DFT results

r2SCAN+rVV10 predicts that TlCuHfTe₃ (P2₁/m) has a shear modulus G of 17 GPa and a modulus of elasticity in tension of 44 GPa.
r2SCAN meta-GGA predicts that a (101̄3)-oriented YGaAl surface (P6₃/mmc) (remark: perhaps lowered by a distortion) has a surface energy of 1.30 J/m^2.